First-principles data

Within r2SCAN meta-GGA, orthorhombic Cd5S3SeTe (#44) is found to have a lowest zone-center optical phonon frequency (negative if imaginary) of 30.18 cm⁻¹, a directionally averaged lattice thermal conductivity κL at 300 K of 4.432 W m-1 K-1 and an orientation-averaged phonon thermal conductivity at 300 K for isotopically pure material of 4.507 W m-1 K-1. Pb6S5Te (C2/m) was studied in DFT (PBEsol), where its lowest zone-center optical phonon frequency (negative if imaginary) equals 13.15 cm⁻¹. Sc2PbTiO6 (R3) (+1.2% biaxial strain in the (0001) plane) was studied in r2SCAN meta-GGA, where its lowest zone-center optical phonon frequency (negative if imaginary) equals 76.92 cm⁻¹, its ⟨ε∞⟩ equals 5.590, its mean long-wavelength refractive index equals 2.364 and its optical anisotropy Δn (ne − no) equals -0.097. Within DFT (PBEsol), Zn5S2SeTe2 (C2/m) is found to have a lowest zone-center optical phonon frequency (negative if imaginary) of -59.66 cm⁻¹. orthorhombic HfMoVN3 (#44) was studied in PET-OMat-S (machine-learned potential), where its lowest zone-center optical phonon frequency (negative if imaginary) equals -200.8 cm⁻¹. hexagonal LuHAt2 (#194) was studied in rVV10, where its lowest zone-center optical phonon frequency (negative if imaginary) equals 11.92 cm⁻¹. monoclinic IrN2 (#14) (+2.4% biaxial (010) strain at constant perpendicular cell length) was studied in DFT (PBEsol), where its lowest zone-center optical phonon frequency (negative if imaginary) equals 165.5 cm⁻¹. 1T-GeTe2 (#164) was studied in rVV10, where its lowest zone-center optical phonon frequency (negative if imaginary) equals 98.31 cm⁻¹. Within SevenNet-0 (machine-learned potential), orthorhombic HfTaNbC3 (#44) ([100] axis strained uniaxially by -0.5%) is found to have a lowest zone-center optical phonon frequency (negative if imaginary) of 83.03 cm⁻¹. Within r2SCAN meta-GGA, trigonal InAl3N3Sb (#156) is found to have a lowest zone-center optical phonon frequency (negative if imaginary) of 31.17 cm⁻¹. Within DFT (PBEsol), rhombohedral NbW6 (#166) is found to have a lowest zone-center optical phonon frequency (negative if imaginary) of 139.2 cm⁻¹, a phonon contribution to the basal-plane electrical resistivity at 300 K of 4.467 μΩ cm, a phonon-limited electrical resistivity ρc at 300 K of 4.226 μΩ cm, an EPC constant λ of 0.204 and an electron mean free path at 300 K of 23.07 nm. Within PET-OMat-S (machine-learned potential), hexagonal Mo3WN4 (#187) ([11-20] axis strained uniaxially by -1.6%) is found to have a lowest zone-center optical phonon frequency (negative if imaginary) of 124.5 cm⁻¹. tetragonal Hf2GeN4 (#122) was studied in DFT (PBEsol), where its lowest zone-center optical phonon frequency (negative if imaginary) equals 78.44 cm⁻¹, its ⟨ε∞⟩ equals 7.791, its mean long-wavelength refractive index equals 2.791 and its optical anisotropy Δn (ne − no) equals 0.115. Within vdW-DF-C09, rhombohedral ScFBrI (#160) is found to have a lowest zone-center optical phonon frequency (negative if imaginary) of 84.90 cm⁻¹. Within DFT (PBEsol), trigonal Ga2AlN2Sb (#156) is found to have a lowest zone-center optical phonon frequency (negative if imaginary) of 34.48 cm⁻¹. LaZrCo2Si2 (P-3m1) (-1% biaxial strain in the (0001) plane) was studied in SevenNet-l3i5 (machine-learned potential), where its lowest zone-center optical phonon frequency (negative if imaginary) equals 90.71 cm⁻¹.